First-principles data

With DFT (PBE), we obtain for a sheet of VO$_2$ (at the lattice parameters of WO$_2$) (remark: without LO-TO splitting) a top optical phonon of 708 cm⁻¹.

Calculations on a sheet of NbS$_2$ with DFT (PBE) (remark: without LO-TO splitting) yield a top optical phonon of 379 cm⁻¹.

With SevenNet-l3i5 (machine-learned potential), we obtain for PbSrTi2O6 (space group P4mm) (remark: without LO-TO splitting) a top optical phonon of 769 cm⁻¹.

With rigid-ion Morse (force field), we obtain for MgZnSi$_2$O$_6$ (space group No. 8) (remark: without LO-TO splitting) a top optical phonon of 961 cm⁻¹.

Calculations on BaCaTi$_2$O$_6$ (space group No. 44) with DFT (PBEsol) (remark: without LO-TO splitting) yield a top optical phonon of 800 cm⁻¹.

With PET-MAD-S 1.6 (machine-learned potential), we obtain for ordered Ba$_{0.5}$Sr$_{0.5}$F$_2$ (space group No. 129) (remark: without LO-TO splitting) a top optical phonon of 353 cm⁻¹.

With DFT (r2SCAN), we obtain for omega-phase Ti (ε$_{biax}$ = +1.6% in the (11-20) plane) (remark: without LO-TO splitting) a top optical phonon of 228 cm⁻¹.

Calculations on ordered W$_{0.5}$Mo$_{0.5}$O$_3$ (space group No. 99) with PET-MAD-S 1.6 (machine-learned potential) (remark: without LO-TO splitting) yield a top optical phonon of 991 cm⁻¹.